DFT results

Formula & Symmetry & Theory & Remark & Mixing enthalpy with respect to R3m TaSe$_2$H and R3m NbSe$_2$H [meV atom⁻¹] \\
\hline
monoclinic TaNb$_2$Se$_6$H$_3$ & #8 & LDA & doubtful: it includes the strain energy of another functional's geometry & -0.815 \\